## Si₂V [I4/mmm], neutral H interstitial (Hᵢ), 27-atom supercell
optB88-vdW results
average DOS within approximately ±0.4 eV of the Fermi level: 0.406 states/eV per atom

## CaIn₂Pt₄Y [P6̄m2], neutral In on the Y site (In_Y), 32-atom supercell
PBEsol results
average DOS within approximately ±0.4 eV of the Fermi level: 0.436 states/eV per atom

## delta-Al₃Pd₂ [P3̄m1], W incorporated on the Al sublattice (W_Al) (6-fold site), 5.56% W substitution
r²SCAN-L results
average DOS within approximately ±0.4 eV of the Fermi level: 0.377 states/eV per atom

## As₆Bi₂Sn₃ [Cm], vanadium incorporated on the Sn sublattice (site 3 of 3), 1/9 substitution
SOGGA results
average DOS within approximately ±0.4 eV of the Fermi level: 0.423 states/eV per atom
spin polarization near E_F: 23.88 %
total spin magnetic moment of the cell: 2.543 μ_B
largest on-site spin moment: 2.139 μ_B

## Mo₂Ta₃W₃ [P1̄], neutral Mo on the Ta site (Mo_Ta) (next to 2 Mo and 6 W), 32-atom supercell
PBEsol results
average DOS within approximately ±0.4 eV of the Fermi level: 0.480 states/eV per atom

## SrIrSi [P213], As substituting for Si, 1 in 8
LDA results
average DOS within approximately ±0.4 eV of the Fermi level: 0.566 states/eV per atom

## AuNb₃ [Pm3̄n]
GAM results
average DOS within approximately ±0.4 eV of the Fermi level: 1.237 states/eV per atom

## MoNb₂V [F4̄3m], neutral vanadium on the Nb site (next to 4 Mo and 4 Nb), 32-atom supercell
HSE06 results
average DOS within approximately ±0.4 eV of the Fermi level: 0.983 states/eV per atom

## Rh3Cu [C2/m], neutral Cu vacancy, 32-atom cell
optPBE-vdW results
average DOS within approximately ±0.4 eV of the Fermi level: 1.481 states/eV per atom

## Co₃Cu₂ [Cm], neutral Co vacancy (V_Co) (site 5 of 6), 30-atom supercell
PBEsol results
average DOS within approximately ±0.4 eV of the Fermi level: 1.014 states/eV per atom
spin polarization near E_F: -62.47 %
total spin magnetic moment of the cell: 26.83 μ_B
largest on-site spin moment: 1.653 μ_B

## AuAg2Sn [I-4m2]
LDA results
average DOS within approximately ±0.4 eV of the Fermi level: 0.259 states/eV per atom

## CaCu₂Zn₂ [I4/mmm]
MS-B86bl results
average DOS within approximately ±0.4 eV of the Fermi level: 0.420 states/eV per atom

## LaRu₃Ta₂ [P4/mmm], neutral Ru self-interstitial (Ruᵢ), 24-atom supercell
r²SCAN+SOC results
average DOS within approximately ±0.4 eV of the Fermi level: 0.581 states/eV per atom

## Ca3Pd9B2Sn [P-3m1], Cd substituting for Ca (12-fold site), 1 in 6
LAK results
average DOS within approximately ±0.4 eV of the Fermi level: 0.325 states/eV per atom

## A-site-ordered perovskite Cu₃LaO₁₂Ru₄
HSE06 results
average DOS within approximately ±0.4 eV of the Fermi level: 0.390 states/eV per atom

## CrB-type BTa, Nb incorporated on the Ta sublattice (Nb_Ta), 12.5% Nb substitution
HSE06 results
average DOS within approximately ±0.4 eV of the Fermi level: 0.176 states/eV per atom

## MoSn5 [I4/mcm], neutral Mo vacancy, 24-atom cell
HSE06 results
average DOS within approximately ±0.4 eV of the Fermi level: 0.391 states/eV per atom

## CdI2-type Te₂Ti, Ga incorporated on the Ti sublattice (Ga_Ti), 1/9 substitution
r²SCAN+D3(BJ) results
average DOS within approximately ±0.4 eV of the Fermi level: 0.452 states/eV per atom

## MgPdRhZn [F4̄3m]
PBEsol results
average DOS within approximately ±0.4 eV of the Fermi level: 0.308 states/eV per atom

## AgCuHf₂ [P4mm], Zn incorporated on the Ag sublattice (Zn_Ag), 1/8 substitution
HSE03 results
average DOS within approximately ±0.4 eV of the Fermi level: 0.441 states/eV per atom

## CrV₇ [I4/mmm], Nb incorporated on the Cr sublattice (Nb_Cr), 1/4 substitution
optPBE-vdW results
average DOS within approximately ±0.4 eV of the Fermi level: 1.565 states/eV per atom

## Pt₂Se₁₀Ta₂Ti [P1], neutral Se self-interstitial (Seᵢ), 30-atom supercell
HSE06+D3(BJ) results
average DOS within approximately ±0.4 eV of the Fermi level: 0.231 states/eV per atom

## As₂BaHf [R3̄m], neutral Hf on the Ba site (Hf_Ba), 28-atom supercell
OFR2 results
average DOS within approximately ±0.4 eV of the Fermi level: 0.269 states/eV per atom

## Hf₄NiSi [I422], Au incorporated on the Ni sublattice (Au_Ni), 1/4 substitution
HSE06 results
remark: doubtful: the average over energy may be far from the value at the Fermi level itself, and can even change the other way
average DOS within approximately ±0.4 eV of the Fermi level: 0.774 states/eV per atom

## AgAs₄Cu₃La₂ [P4̄m2], neutral As vacancy (V_As) (site 3 of 3), 30-atom supercell
r²SCAN results
average DOS within approximately ±0.4 eV of the Fermi level: 0.268 states/eV per atom

## Mo6CoRh [Pm-3]
PBEsol results
average DOS within approximately ±0.4 eV of the Fermi level: 1.160 states/eV per atom
spin polarization near E_F: -7.82 %
Hill-averaged shear modulus G_H: 111.4 GPa
E_Hill: 294.8 GPa
maximum phonon frequency at Γ (simulation cell): 299.1 cm^-1
largest on-site spin moment: 0.986 μ_B

## BaCaFeO₆Sr [F4̄3m]
LDA results
average DOS within approximately ±0.4 eV of the Fermi level: 0.581 states/eV per atom
spin polarization near E_F: -26.87 %
largest on-site spin moment: 2.192 μ_B

## Mg₂Y₃ [P4/mmm], neutral Y self-interstitial (Yᵢ), 40-atom supercell
PBEsol results
average DOS within approximately ±0.4 eV of the Fermi level: 1.154 states/eV per atom

## hR24-B₃W, P incorporated on the B sublattice (P_B), 1/24 substitution
optB88-vdW results
average DOS within approximately ±0.4 eV of the Fermi level: 0.173 states/eV per atom

## FeAl5 [I4/mcm], neutral Al-on-Fe antisite, 24-atom cell
WC results
average DOS within approximately ±0.4 eV of the Fermi level: 0.421 states/eV per atom

## Co₃Fe₂Pt₃ [Pmmm]
vdW-DF2 results
average DOS within approximately ±0.4 eV of the Fermi level: 1.067 states/eV per atom
spin polarization near E_F: -33.99 %
largest on-site spin moment: 2.810 μ_B

## MnAl [Pm-3m], As substituting for Mn, 1 in 16
HSE06 results
average DOS within approximately ±0.4 eV of the Fermi level: 0.355 states/eV per atom
spin polarization near E_F: -46.45 %
total spin magnetic moment of the cell: 54.48 μ_B
largest on-site spin moment: 4.003 μ_B